{"formula": "Tl₂SrTe₂", "sg": "P4/nmm", "case": "(001) facet", "xc": "r²SCAN+rVV10", "E_surf [J m⁻²]": 0.3}
{"formula": "CdI2-type ZrTe₂", "case": "(0001) facet", "xc": "r2SCAN", "E_surf [J m⁻²]": 0.1}
{"formula": "Pb₄HfSn₂TeO₁₃", "sg": "P2₁", "case": "(010) facet", "xc": "r2SCAN", "E_surf [J m⁻²]": 1.1}
{"formula": "Ba2LaGaTeSe4", "sg": "Ima2", "case": "(010) surface", "xc": "r2SCAN", "E_surf [J m⁻²]": 0.4}
{"formula": "Si2B", "sg": "I41/amd", "case": "(001) surface", "xc": "r2SCAN", "E_surf [J m⁻²]": 1.0}
{"formula": "Mg₅Ag₂Sb₄", "sg": "P4̄2m", "case": "(212) facet", "xc": "r2SCAN", "E_surf [J m⁻²]": 0.4}
{"formula": "Sc₃ZrN₄", "sg": "Pm3̄m", "case": "(100) facet", "xc": "r2SCAN", "E_surf [J m⁻²]": 1.5}
{"formula": "TlScTe₂", "sg": "R3̄m", "case": "(0001) facet, alternative termination", "xc": "r²SCAN+rVV10", "remark": "may be polar", "E_surf [J m⁻²]": 0.7}
{"formula": "GaAlGeSiAs₂", "sg": "P6₃mc", "case": "(112̄0) facet", "xc": "r²SCAN+rVV10", "E_surf [J m⁻²]": 1.1}
{"formula": "Nb₅TcNi₂B₆", "sg": "Cm", "case": "(100) facet, spin polarisation off", "xc": "PBEsol", "E_surf [J m⁻²]": 3.4}
{"formula": "Mg₃Al₂Si₃O₁₂", "sg": "Ia3̄d", "case": "(110) facet", "xc": "r2SCAN", "E_surf [J m⁻²]": 2.0}
{"formula": "stannite-type Cu₂ZnGeTe₄", "case": "(111) facet", "xc": "r2SCAN", "E_surf [J m⁻²]": 0.4}
{"formula": "Y₈Pt₈O₂₇", "sg": "Pmm2", "case": "(010) facet", "xc": "r2SCAN", "E_surf [J m⁻²]": 1.8}
{"formula": "rhodonite (MnSiO3)", "sg": "P-1", "case": "(1-11) surface", "xc": "r²SCAN+U", "E_surf [J m⁻²]": 0.8}
{"formula": "NaMgBi", "sg": "Pbca", "case": "(010) facet", "xc": "r2SCAN", "E_surf [J m⁻²]": 0.4}
{"formula": "(SF₃)(BF₄)", "sg": "Pnma", "case": "(101) facet", "xc": "r²SCAN+rVV10", "E_surf [J m⁻²]": 0.1}
{"formula": "WO₃", "sg": "P2₁/c", "case": "(001) facet", "xc": "r²SCAN+U", "E_surf [J m⁻²]": 0.4}
{"formula": "NiIrSi", "sg": "F4̄3m", "case": "(331) facet, spin polarisation off", "xc": "r2SCAN", "E_surf [J m⁻²]": 2.3}
{"formula": "SrRh₂Bi₂", "sg": "P4/nmm", "case": "(101) facet", "xc": "r2SCAN", "E_surf [J m⁻²]": 0.7}
{"formula": "TiAl₃", "sg": "I4/mmm", "case": "(114) facet", "xc": "r2SCAN", "E_surf [J m⁻²]": 1.8}
{"formula": "CdTiN₂", "sg": "Pna2₁", "case": "(120) facet", "xc": "r2SCAN", "E_surf [J m⁻²]": 1.6}
{"formula": "Te4S", "sg": "C2", "case": "(111) surface", "xc": "r²SCAN+rVV10", "E_surf [J m⁻²]": 0.3}
{"formula": "Co₃Sn₃Ge₃IrTe₆", "sg": "R3̄", "case": "(101̄1) facet, spin polarisation off", "xc": "r2SCAN", "remark": "may be polar", "E_surf [J m⁻²]": 0.7}
{"formula": "OsB", "sg": "P-6m2", "case": "(10-10) surface", "xc": "PBEsol", "E_surf [J m⁻²]": 3.3}
{"formula": "YMnCo₄", "sg": "F4̄3m", "case": "(100) facet", "xc": "r2SCAN", "E_surf [J m⁻²]": 2.0}
{"formula": "orthorhombic BaNi₂P₄", "case": "(110) facet, spin polarisation off", "xc": "r2SCAN", "E_surf [J m⁻²]": 0.7}
{"formula": "Ti₃Se₄", "sg": "P6₃/m", "case": "(101̄0) facet", "xc": "r2SCAN", "E_surf [J m⁻²]": 0.6}
{"formula": "BiTaO4", "sg": "C2/c", "case": "(100) surface", "xc": "r2SCAN", "E_surf [J m⁻²]": 0.8}
{"formula": "HfSnTe3", "sg": "Fddd", "case": "(011) surface", "xc": "r2SCAN", "E_surf [J m⁻²]": 0.2}
{"formula": "ZnCo2S4", "sg": "Fd-3m", "case": "(110) surface, no spin", "xc": "r2SCAN", "E_surf [J m⁻²]": 1.1}
{"formula": "Zr₆N₅", "sg": "C2/m", "case": "(131) facet", "xc": "r2SCAN", "E_surf [J m⁻²]": 1.6}
{"formula": "Ca₃Mg₆Ge₂Si₃", "sg": "P6₃/m", "case": "(101̄2) facet", "xc": "r2SCAN", "E_surf [J m⁻²]": 1.0}